First-principles data

Calculations on tetragonal KHF2(100) (d_slab = 13.7 Å) with r2SCAN meta-GGA yield a film thickness (nucleus to nucleus) of 12.71 Å and a shortest interatomic contact of 1.066 Å.
With DFT (PBEsol), we obtain for the (11-20) surface of AgHF2 [R-3m] (9.3 Å film) a film thickness (nucleus to nucleus) of 7.308 Å and a shortest interatomic contact of 1.141 Å.
With DFT (PBEsol), we obtain for a (010) slab of monoclinic TaVH (tantalum vanadium hydride) [Cm] (d_slab = 8.1 Å) a film thickness (nucleus to nucleus) of 6.990 Å and a shortest interatomic contact of 1.742 Å.
With DFT-LDA, we obtain for the (11-20) surface of NaYF4 [R-3m] (5.7 Å film) (remark: doubtful) a film thickness (nucleus to nucleus) of 4.736 Å.